Compound, Space group, Case, Theory, Result
trigonal iron cobalt arsenide FeCoAs, P31m, "rhodium substitutional on cobalt (Rh(Co)), 1/9 substitution", EV93, density of states within about 0.4 eV of the Fermi energy 0.859 states/eV per atom; spin polarization near the Fermi level -49.87 %; total magnetic moment per cell 21.65 Bohr magnetons; max. atomic spin moment ms 2.484 Bohr magnetons
HfPdNiAl, P63mc, "Cu substituting for Ni, 1 in 8", DFT-HSE06, density of states within about 0.4 eV of the Fermi energy 0.396 states/eV per atom
tetragonal barium gallium aluminum silicide Ba2GaAl4Si3, P-4m2, "neutral barium vacancy (V(Ba)), supercell size: 30 atoms", DFT-HSE06, density of states within about 0.4 eV of the Fermi energy 0.241 states/eV per atom
monoclinic intermetallic Hf2Ta3WSn2, Pm, -, DFT-PBEsol, density of states within about 0.4 eV of the Fermi energy 0.706 states/eV per atom; alloy formation enthalpy from the P21/m parent compounds HfW2Sn and HfTa2Sn -28.65 meV/atom
tetragonal intermetallic V4Ru4Ir5, I4/m, -, r²SCAN+SOC, density of states within about 0.4 eV of the Fermi energy 0.851 states/eV per atom
1T-NbSe2, -, "rhenium substitutional on niobium (Re(Nb)), 1/9 substitution", DFT-r2SCAN, density of states within about 0.4 eV of the Fermi energy 0.388 states/eV per atom
orthorhombic intermetallic RuCo2Ni3Al6, Pmm2, -, HISS, density of states within about 0.4 eV of the Fermi energy 0.219 states/eV per atom; spin polarization near the Fermi level 5.11 %; max. atomic spin moment ms 1.449 Bohr magnetons
Zr2PtGa2, P4/mbm, "neutral Zr-on-Ga antisite, 30-atom cell", MS1, density of states within about 0.4 eV of the Fermi energy 0.464 states/eV per atom